* NF3(ads) on clean Ru(0001), coverage 0.99 per nm², intact: rev-vdW-DF2 (remark: the same calculation in r2SCAN+rVV10 missed its lab check; at best metastable, as a reacted form is lower in r2SCAN+rVV10) ΔE_ads (negative means binding) -0.51 eV